Compound & Space group & Functional & Result \\
\hline
Ge$_{2}$Os & C2/m & r2SCAN meta-GGA & spin polarization of the current (negative for minority spin) 0.00 %; min. plasma freq. over all directions 0.47 eV; ħω_p (largest principal component) 1.07 eV; ρ × λ 184.6 10⁻¹⁶ Ω m²; best-axis ρλ product 105.7 10⁻¹⁶ Ω m²; worst-axis ρλ product 423.8 10⁻¹⁶ Ω m² \\
Ag$_{2}$SbTe & P$\bar{6}$m2 & r²SCAN+rVV10 & spin polarization of the current (negative for minority spin) 0.00 %; √⟨v_F²⟩ 9.55 10⁵ m/s; min. plasma freq. over all directions 6.24 eV; ρ × λ 11.1 10⁻¹⁶ Ω m²; best-axis ρλ product 9.3 10⁻¹⁶ Ω m²; worst-axis ρλ product 12.3 10⁻¹⁶ Ω m² \\
ZrMoN & P4/nmm & r2SCAN meta-GGA & spin polarization of the current (negative for minority spin) 0.00 %; min. plasma freq. over all directions 4.69 eV; ħω_p (largest principal component) 5.14 eV; ρ × λ 12.5 10⁻¹⁶ Ω m²; best-axis ρλ product 12.2 10⁻¹⁶ Ω m²; worst-axis ρλ product 13.2 10⁻¹⁶ Ω m² \\
Ti$_{3}$Tl & I4/mmm & r2SCAN meta-GGA & spin polarization of the current (negative for minority spin) 0.00 %; min. plasma freq. over all directions 1.65 eV; ħω_p (largest principal component) 2.60 eV; ρ × λ 26.2 10⁻¹⁶ Ω m²; best-axis ρλ product 22.2 10⁻¹⁶ Ω m²; worst-axis ρλ product 40.8 10⁻¹⁶ Ω m² \\
HfMoRe2 & Fm-3m & r2SCAN meta-GGA & spin polarization of the current (negative for minority spin) 0.00 %; min. plasma freq. over all directions 3.56 eV; ħω_p (largest principal component) 3.56 eV; ρ × λ 23.3 10⁻¹⁶ Ω m²; best-axis ρλ product 23.3 10⁻¹⁶ Ω m²; worst-axis ρλ product 23.3 10⁻¹⁶ Ω m² \\
NTiZr$_{2}$ & Immm & r2SCAN meta-GGA & spin polarization of the current (negative for minority spin) 0.00 %; min. plasma freq. over all directions 2.72 eV; ħω_p (largest principal component) 4.56 eV; ρ × λ 16.0 10⁻¹⁶ Ω m²; best-axis ρλ product 9.7 10⁻¹⁶ Ω m²; worst-axis ρλ product 24.9 10⁻¹⁶ Ω m² \\
W2GeAs3 & P-4m2 & r2SCAN meta-GGA & spin polarization of the current (negative for minority spin) -8 %; min. plasma freq. over all directions 2.56 eV; ħω_p (largest principal component) 4.52 eV; ρ × λ 15.2 10⁻¹⁶ Ω m²; best-axis ρλ product 12.2 10⁻¹⁶ Ω m²; worst-axis ρλ product 30.0 10⁻¹⁶ Ω m² \\
C$_{4}$TaTi$_{3}$ & Cmmm & r2SCAN meta-GGA & spin polarization of the current (negative for minority spin) 0.00 %; min. plasma freq. over all directions 5.28 eV; ħω_p (largest principal component) 5.30 eV; ρ × λ 12.6 10⁻¹⁶ Ω m²; best-axis ρλ product 12.6 10⁻¹⁶ Ω m²; worst-axis ρλ product 12.7 10⁻¹⁶ Ω m² \\